First-principles data

the Σ33 (441)[1-10] symmetric tilt grain boundary in fcc Al was studied in RPBE (remark: the same calculation in r2SCAN missed its lab check), where its GB energy equals 0.451 J m⁻².
The reaction N-H* + Hf(NMe2)4 → N-Hf(NMe2)3* + HNMe2 (Hf(NMe2)4 = tetrakis(dimethylamido)hafnium) at a full inhibitor layer of acetic acid (bound by AcOH + NH2* → C2H3O2* + NH3; 4.3 per nm²) on a-Si3N4 slab terminated by NH2 (4.3 nm⁻²) and NH (4.3 nm⁻²) (1.16 nm² cell) was studied in r²SCAN+rVV10 (remark: one patch of a glass that a learned potential made; the slab has a lower form), where its reacting H-N distance at the transition state (shorter of two) equals 1.04 Å, its d_long(H-N) of the reacting pairs at the TS equals 1.89 Å, its reacting Hf-N distance at the transition state (shorter of two) equals 2.28 Å and its d_long(Hf-N) of the reacting pairs at the TS equals 3.38 Å.
AlN (wurtzite), Ca content 8.33% and Si content 8.33% of cation sites ((0001) film at -1% biaxial strain, one quasi-random Al40Ca4Si4N48 cell) was studied in LDA (remark: not checked against measurements), where its ε_⊥^S (static, E ⊥ c) equals 8.56 and its clamped static relative permittivity along the c axis equals 10.24.
The reaction C4H9S* + H2 → BuSH + H* at a full inhibitor layer of butanethiol (bound by BuSH + OH* → C4H9S* + H2O; 3.0 per nm²) on hydroxylated m-ZrO2(-111) surface (4.5 bridging OH/nm²) (1.33 nm² cell) was studied in ωB97M-V//r²SCAN+rVV10 (remark: r2SCAN+rVV10 missed its lab check on layers' densities and losses; the reference surface relaxed to a lower form; the surface rearranged as it relaxed), where its final-state energy with products adsorbed, relative to reactants at infinite separation equals 0.63 eV, its reaction energy from the separated reactants to the separated products equals 1.92 eV and its energy required to desorb the gaseous product equals 1.29 eV.